Formula; Case; Functional; Remark; Result
SiO2(101) surface in the α-cristobalite phase with a silanol number of 4.9 OH/nm² (single silanols); "etch step (*O)3SiF + HF(g) → (*O)2SiF2 + *OH (HF breaking the Si-O back bond; biaxially strained by -2%), 1.57 nm² surface cell"; HSE06-D3(BJ)//r²SCAN+rVV10 with a ωB97M-V cluster correction; not checked against measurements; "adsorption energy ΔE_ads of the unreacted species (more negative = more strongly bound) -0.63 eV; reaction energy ΔEr (product relative to isolated reactants) 0.21 eV"
chlorine-terminated m-HfO2(-111) with a Cl surface density of 9.2 nm⁻²; ligand transfer Cl* + CF3COOH → CF3COO* + HCl, which hands CF3COO to a top Hf atom (originally bonded to 4 O and 3 Cl), 1.31 nm² surface cell; rev-vdW-DF2//r²SCAN+rVV10; "not checked against measurements; includes the strain of a crowded layer"; "adsorption energy E_ads prior to reaction, with negative values for exothermic adsorption -0.46 eV; E_rxn for the most stable form of the surface found, isolated reactants to isolated products -0.36 eV"
H-covered InN(0001); reaction GaCl(g) + H* → GaHCl* (insertion in a surface bond) at a surface In atom, H on three top atoms in four, 1.30 nm² cell; r²SCAN+rVV10; not checked against measurements; "E_ads of the unreacted molecule (negative = bound) -1.84 eV; ΔE_rxn from the separated reactants to the product -2.05 eV"
Cl/NH-terminated β-Si3N4(0001) (6.0 Cl/nm², 6.0 NH/nm²); "etch step (*N)2SiCl2 + HCl(g) → (*N)SiCl3 + *NH (HCl breaking the Si-N back bond; once the site has reacted with 1 HCl; the site also has a dative bond to *NH2), 1.50 nm² surface cell"; HSE06-D3(BJ)//r²SCAN+rVV10; not checked against measurements; adsorption energy ΔE_ads of the unreacted species (more negative = more strongly bound) -0.12 eV
clean rutile GeO2(110) surface; "etch step *Ge + *OH + HBr(g) → *Ge-Br + H2O(g) (HBr turning OH into H2O; once the site has reacted with 1 HBr), 1.07 nm² surface cell"; r²SCAN+rVV10; "not checked against measurements; sensitive to the slab's thickness"; "adsorption energy ΔE_ads of the unreacted species (more negative = more strongly bound) -0.61 eV; reaction energy ΔEr (free reactants → free products) 1.53 eV; reaction energy from separated reactants to separated products at the most favorable site found 0.74 eV; final-state energy relative to the separated reactants (products still adsorbed) -0.75 eV"
fluorinated (-111)-oriented slab of monoclinic ZrO2 with 18.0 × 10¹⁴ fluorine atoms per cm²; ligand transfer F* + NbCl5 → Cl* + NbFCl4, which hands Cl to a top Zr atom (originally bonded to 5 F and 3 O), 1.33 nm² surface cell; RPBE//r²SCAN+rVV10; "not checked against measurements; the starting site has a lower form; the surface is metastable, as it has a lower form"; "adsorption energy E_ads prior to reaction, with negative values for exothermic adsorption 0.47 eV; E(adsorbed products) − E(separated reactants) 1.23 eV; E_rxn for the most stable form of the surface found, isolated reactants to isolated products 0.29 eV"
otherwise H-covered cubic SiC(001)-2×1 (3C polytype); reaction Al(CH3)3(g) → Al(CH3)2* + CH3* (dissociative adsorption) at the two atoms of one dimer (bare Si and bare Si), 1.52 nm² surface cell; RPBE//r²SCAN+rVV10; not checked against measurements; "E_ads of the unreacted molecule (negative = bound) -0.09 eV; ΔE_rxn from the separated reactants to the product -2.11 eV"
5-fold site on the ScF3(100) surface; ligand transfer F* + Al(CH3)3 → CH3* + AlF(CH3)2, which hands CH3 to a top Sc atom (originally bonded to 5 F), 1.62 nm² surface cell; HSE06-D3(BJ)//r²SCAN+rVV10; not checked against measurements; "adsorption energy E_ads prior to reaction, with negative values for exothermic adsorption -1.80 eV; reaction energy ΔE = E(separated products) − E(separated reactants) 0.79 eV"
unpassivated GaAs(110) surface; "etch step *AsH + HF(g) → F (on 1 Ga) + *AsH-H (HF splitting its H-F bond; once the site has reacted with 1 HF), 1.35 nm² surface cell"; HSE06-D3(BJ)//r²SCAN+rVV10; not checked against measurements; "adsorption energy ΔE_ads of the unreacted species (more negative = more strongly bound) -0.84 eV; reaction energy ΔEr (product relative to isolated reactants) 0.07 eV"
Si(100)-(2×1), with one Cl on each dimer atom; "etch step (*Si)2(*SiCl)SiCl + Cl(g) → (*Si)(*SiCl)SiCl2 + *Si (Cl• breaking the Si-Si back bond; doped with P; P in place of a subsurface Si, two bonds from the site), 1.18 nm² cell"; HSE06-D3(BJ)//r²SCAN+rVV10; "not checked against measurements; the radical is already chemically bound; without the halogen atom's spin-orbit coupling"; adsorption energy E_ads prior to reaction, with negative values for exothermic adsorption -2.56 eV
bare InP(111)A-(2×2); "reaction Zn(CH3)2(g) → ZnCH3* + CH3* (dissociative adsorption; ZnCH3 goes to the P atom and CH3 to the In atom) at two bonded surface atoms (bare In and bare P), 1.80 nm² surface cell"; ωB97M-V//r²SCAN+rVV10; not checked against measurements; "E_ads of the unreacted molecule (negative = bound) -0.55 eV; ΔE_rxn from the separated reactants to the product -1.72 eV"
bare GaSb(110); "reaction H2S(g) → SH* + H* (dissociative adsorption; SH goes to the Ga atom and H to the Sb atom) at two bonded surface atoms (bare Ga and bare Sb), 1.58 nm² surface cell"; r²SCAN+rVV10; not checked against measurements; "E_ads of the unreacted molecule (negative = bound) -0.78 eV; ΔE_rxn from the separated reactants to the product -0.77 eV"
otherwise clean (11-20)-oriented GaN surface; "reaction NH3(g) + C2H5* → NH2* + C2H6(g) (exchange with a surface group; the molecule's H atom bonds to the surface group's C atom, and the rest of the molecule stays on the surface) at a surface Ga atom, H bonded to a neighbouring N, A = 1.14 nm² per cell"; HSE06-D3(BJ)//r²SCAN+rVV10; not checked against measurements; "E_ads of the unreacted molecule (negative = bound) -1.91 eV; net reaction energy including product desorption, from separated reactants to separated products 0.34 eV; reaction energy at the most stable site found, from separated reactants to separated products -0.54 eV; reaction energy excluding product desorption (separated reactants to adsorbed products) -0.13 eV"
hydroxylated bixbyite In2O3(111), with 3.4 bridging OH per nm²; "reaction O-In(acac)2* + H2O → O-In(OH)(acac)* + Hacac (co-reactant's ligand exchange; following O-H* + In(acac)3 → O-In(acac)2* + Hacac; the grafted In is bonded to one O and one OH of the surface), 1.78 nm² cell"; r²SCAN+rVV10; not checked against measurements; "E_ads of the unreacted molecule (negative = bound) -1.31 eV; net reaction energy including product desorption, from separated reactants to separated products 1.27 eV; reaction energy at the most stable site found, from separated reactants to separated products 1.05 eV; reaction energy excluding product desorption (separated reactants to adsorbed products) -0.25 eV; E_des of the gaseous product 1.52 eV"
H-terminated Ge(001)-(2×1) except at the reaction site; reaction Si(SiH3)4(g) → Si(SiH3)3* + SiH3* (dissociative adsorption) at the two atoms of one dimer (bare Ge and bare Ge), 2.56 nm² surface cell; HSE06-D3(BJ)//r²SCAN+rVV10; not checked against measurements; "E_ads of the unreacted molecule (negative = bound) -0.86 eV; ΔE_rxn from the separated reactants to the product -2.66 eV"
otherwise clean (110)-oriented AlSb surface; "reaction AsH3(g) + Cl* → AsH2* + HCl(g) (exchange with a surface group; the molecule's H atom bonds to the surface group's Cl atom, and the rest of the molecule stays on the surface) at a surface Al atom, H bonded to a neighbouring Sb, A = 1.61 nm² per cell"; r²SCAN+rVV10; not checked against measurements; "E_ads of the unreacted molecule (negative = bound) -0.96 eV; net reaction energy including product desorption, from separated reactants to separated products 1.24 eV"
Si0.5Ge0.5(100)(2×1) with one H per dimer atom; etch step H2O2(g) → H2O (near the surface, with no covalent bond to it) + O (on its neighbour Si and a further Si), with the surface's Si-Si parted (the first reaction of H2O2 near the Ge-Si back bond of (*Si)2(*SiH)GeH), near the site: one Si atom starts bonded to Si at 2.35, Ge at 2.38, Ge at 2.40, Ge at 2.41 Å, 1.22 nm² cell; HSE06-D3(BJ)//r²SCAN+rVV10 with a ωB97M-V cluster correction; "not checked against measurements; one random arrangement of the alloy"; "adsorption energy E_ads prior to reaction, with negative values for exothermic adsorption -0.26 eV; ΔE from the separated reactants to the product -5.20 eV"
pristine wurtzite ZnO(10-10); reaction InMe3 → InMe2* + Me* (dissociative adsorption), 1.34 nm² surface cell; ωB97M-V//r²SCAN+rVV10; not checked against measurements; "E_ads of the unreacted molecule (negative = bound) -1.85 eV; ΔE_rxn from the separated reactants to the product -1.99 eV"
AlOF in the amorphous phase; ligand transfer F* + AlCl3 → Cl* + AlFCl2, which hands Cl to a top Al atom (originally bonded to 4 F and 2 O), 1.39 nm² surface cell; HSE06-D3(BJ)//r²SCAN+rVV10; "not checked against measurements; one site of one small amorphous model; the starting site has a lower form"; "adsorption energy E_ads prior to reaction, with negative values for exothermic adsorption -1.80 eV; reaction energy ΔE = E(separated products) − E(separated reactants) 0.04 eV; E(adsorbed products) − E(separated reactants) -1.65 eV; desorption energy (E_des) of the gas-phase product 1.69 eV"
HfOF2 in the amorphous phase; ligand transfer F* + Al(CH3)3 → CH3* + AlF(CH3)2, which hands CH3 to a top Hf atom (originally bonded to 6 F), 1.39 nm² surface cell; RPBE//r²SCAN+rVV10; "not checked against measurements; one site of one small amorphous model"; "adsorption energy E_ads prior to reaction, with negative values for exothermic adsorption 0.03 eV; reaction energy ΔE = E(separated products) − E(separated reactants) 0.33 eV; E(adsorbed products) − E(separated reactants) -0.65 eV; desorption energy (E_des) of the gas-phase product 0.98 eV"
unpassivated AlN(10-10) surface; "etch step *AlCl + Cl2(g) → *AlCl-Cl + Cl (on 1 Al), where Cl is shared with Al (Cl2 splitting its Cl-Cl bond; once the site has reacted with 1 Cl2), 0.93 nm² surface cell"; RPBE//r²SCAN+rVV10; not checked against measurements; adsorption energy ΔE_ads of the unreacted species (more negative = more strongly bound) -0.52 eV
adsorbate-free diamond(100)-(2×1) with symmetric dimers; etch step CHF3(g) → CF2 (near the surface, with no covalent bond to it) + F (on 1 C) + H (on 1 C) (CHF3 breaking its C-F bond), 1.01 nm² surface cell; HSE06-D3(BJ)//r²SCAN+rVV10; "not checked against measurements; r2SCAN+rVV10's magnetism here may be an artefact"; "adsorption energy ΔE_ads of the unreacted species (more negative = more strongly bound) -0.18 eV; reaction energy ΔEr (product relative to isolated reactants) -0.69 eV"
(0001) LaF3 surface; ligand transfer F* + SiFCl3 → Cl* + SiF2Cl2, which hands Cl to a top La atom (originally bonded to 9 F), 1.33 nm² surface cell; r²SCAN+rVV10; "not checked against measurements; other bonds change too"; "adsorption energy E_ads prior to reaction, with negative values for exothermic adsorption -0.78 eV; reaction energy ΔE = E(separated products) − E(separated reactants) -0.71 eV; E(adsorbed products) − E(separated reactants) -1.19 eV; desorption energy (E_des) of the gas-phase product 0.48 eV"
β-phase ZrF4(100); ligand transfer F* + CH3COOH → CH3COO* + HF, which hands CH3COO to a top Zr atom (originally bonded to 6 F), 1.54 nm² surface cell; r²SCAN+rVV10; not checked against measurements; "adsorption energy E_ads prior to reaction, with negative values for exothermic adsorption -1.76 eV; E(adsorbed products) − E(separated reactants) -0.87 eV; E_rxn for the most stable form of the surface found, isolated reactants to isolated products -0.70 eV"